Computed values

Compound, Functional, Remark, Result
isolated Mn adatom on single-layer WS2, r2SCAN+rVV10, functionals disagree on its spin, nearest-neighbor S distance at the lowest-energy site 2.49 Å; height above the topmost atom of the clean surface at the most stable adsorption site 1.73 Å; Bader charge at the preferred adsorption site 0.66 e; size of the adatom's Hirshfeld spin moment at its lowest-energy binding site 5.09 Bohr magnetons
individual tungsten adatom on the surface of monolayer 1T-PtS2, r2SCAN+rVV10, -, "nearest-neighbour distance to S at the saddle point for the most facile hop 2.24 Å; adatom z coordinate at the saddle point of the easiest hop, with the clean surface's topmost atom at z = 0 1.02 Å; Bader charge at the saddle point for the most favorable hop 1.03 e; abs(ms) of the adatom from Hirshfeld partitioning, saddle point of the lowest-barrier hop 2.97 Bohr magnetons"
individual sodium adatom on the surface of monolayer 1T-SnS2, r2SCAN+rVV10, may depend on the cell and k-mesh, "nearest-neighbour distance to S at the saddle point for the most facile hop 2.70 Å; adatom z coordinate at the saddle point of the easiest hop, with the clean surface's topmost atom at z = 0 1.95 Å; Bader charge at the saddle point for the most favorable hop 0.91 e; abs(ms) of the adatom from Hirshfeld partitioning, saddle point of the lowest-barrier hop 0.00 Bohr magnetons"